Simulation summary

1. monoclinic BaTh(PO4)2 [C2/c]: r²SCAN+rVV10 compression modulus 80 GPa
2. triclinic SbAs7 [P1]: AFQMC on cohesion (with the RPA's size correction) atomisation energy per atom calculated with AFQMC 2.89 eV per atom, relative correlation contribution to the cohesive energy 84 %
3. monoclinic CuSc2TiO6 [P2_1/c]: r²SCAN+U calculated density 4.78 g/cm^3, energy above the lowest-energy combination of other phases 60 meV per atom
4. Ba2MnF6 [I4/mmm]: hybrid DFT (HSE06) E_f -3.62 eV per atom